Simulation summary

We ran PET-OMat-S (machine-learned potential) on InGa$_6$P$_3$Sb$_4$ (R3m, no. 160) and found that its bulk modulus is 50 GPa.
When intermetallic Ca$_5$PdAg$_4$ (P4/mmm, no. 123) (+0.5% [100] uniaxial strain) is calculated with MS-B86bl, the density of states within about 0.2 eV of the Fermi level is 0.571 states/eV per atom.